crystal & symmetry & system & theory & remark & result & lab value \\
\hline
CaSc3(BO3)4 & R32 & - & r²SCAN & - & rms vibrational amplitude of calcium along a single axis at T = 0 K 0.055 Å; rms vibrational amplitude of scandium along a single axis at T = 0 K 0.044 Å; rms vibrational amplitude of boron along a single axis at T = 0 K 0.054 Å; rms vibrational amplitude of oxygen along a single axis at T = 0 K 0.060 Å & - \\
CaInAlS4 & Cmcm & - & r²SCAN & - & max. phonon frequency 502 1/cm; zone-center wavenumber νLO of the highest longitudinal mode 502 1/cm; ⟨ωph⟩ 224 1/cm; first-moment Debye temperature 430 K; maximum phonon gap 9 1/cm; vibrational zero-point energy 41.7 meV atom⁻¹ & - \\
Al2HfO5 & Cmcm & holes & HSE06+SOC & - & S (600 K, doping 1e+18 cm⁻³) 706 uV/K; S (600 K, doping 1e+19 cm⁻³) 508 uV/K; S (600 K, doping 1e+20 cm⁻³) 318 uV/K; S (600 K, doping 1e+21 cm⁻³) 159 uV/K & - \\
C3H11AlOSi & C2/c & holes & HSE06+SOC & The holes are so heavy that they may hop rather than move in bands, which the calculation assumes & S (900 K, doping 1e+18 cm⁻³) 779 uV/K; S (900 K, doping 1e+19 cm⁻³) 580 uV/K; S (900 K, doping 1e+20 cm⁻³) 381 uV/K; S (900 K, doping 1e+21 cm⁻³) 178 uV/K & - \\
VO(SeO3) (vanadyl selenite) & P21/c & - & r2SCAN+U & - & net magnetization 0.17 μ_B/atom & - \\
Mg2CoTa2O8 & C2/c & at a temperature of 600 K & r2SCAN+U & - & third-order anharmonic force in classically sampled thermal configurations as a percent of the harmonic force 21; percentage of the inverse lifetime of heat-carrying phonons due to four-phonon collisions 10; coherences' conductivity κC as a percentage of total lattice thermal conductivity 29 & - \\
Ru (ruthenium) & P63/mmc & - & r²SCAN & - & mean CLTE (100 K) 5.4 ×10⁻⁶ K⁻¹; mean CLTE (200 K) 7.6 ×10⁻⁶ K⁻¹; mean CLTE (300 K) 8.1 ×10⁻⁶ K⁻¹; mean CLTE (400 K) 8.4 ×10⁻⁶ K⁻¹; mean CLTE (500 K) 8.5 ×10⁻⁶ K⁻¹; mean CLTE (700 K) 8.7 ×10⁻⁶ K⁻¹ & Ru (hcp, P63/mmc): linear thermal expansion coefficient = 6.4 10⁻⁶/K \\
green phase BaHo2CuO5 & - & - & r²SCAN & without LO-TO splitting & highest Γ-point phonon frequency 612 1/cm & - \\
MnScF7 & P21 & - & r2SCAN+U and HSE06 & signs depend on the cell's orientation & piezo coefficient d14 -0.4 pC/N; piezo coefficient d16 1.5 pC/N; piezo coefficient d21 -0.2 pC/N; piezo coefficient d22 0.1 pC/N; piezo coefficient d23 -0.5 pC/N; piezo coefficient d25 0.8 pC/N & - \\
La2MnSbO7 & Imma & - & HSE06 & - & high-frequency dielectric constant 4.45; optical index n 2.11; birefringence 0.190; below-bandgap Fresnel reflectance 0.127; electronic polarizability αe 18.9 Å³ per formula unit & - \\
aluminate sodalite Cd4Al6O12Te & - & electrons & r2SCAN+SOC & - & S (600 K, doping 1e+18 cm⁻³) -449 uV/K; S (600 K, doping 1e+19 cm⁻³) -255 uV/K; S (600 K, doping 1e+20 cm⁻³) -95 uV/K & - \\
CoO2 (cobalt dioxide) & C2/m & at a temperature of 600 K & r2SCAN+U+rVV10 & - & frequency ω at which the normalized cumulative κL of 100 nm grains reaches 50% 193 1/cm; frequency ω at which the normalized cumulative κL of 100 nm grains reaches 90% 398 1/cm & - \\
La2Rh2Au & Cmmm & - & r²SCAN & - & resistivity at 300 K with current parallel to a 41 uOhm cm; b-axis resistivity at 300 K 60 uOhm cm; c-axis resistivity at 300 K 52 uOhm cm & - \\
SrNiPdO4 & Imma & - & r2SCAN+U & without LO-TO splitting & highest Γ-point phonon frequency 646 1/cm & - \\
Ca2Pb (dicalcium plumbide) & Pnma & at a temperature of 300 K & r²SCAN & - & lattice thermal conductivity κL of an individual 100 nm crystallite along the a axis 0.84 W/m-K; lattice thermal conductivity along the b axis within a single 100 nm grain 1.1 W/m-K; c-axis lattice thermal conductivity of a single 100 nm grain 0.84 W/m-K & - \\
CsCuNpS3 & Cmcm & - & r2SCAN+rVV10 & - & max. phonon frequency 336 1/cm; ⟨ωph⟩ 168 1/cm; first-moment Debye temperature 322 K; maximum phonon gap 65 1/cm; vibrational zero-point energy 31.2 meV atom⁻¹; gravimetric heat capacity at constant volume (298 K) 0.264 J/g·K & - \\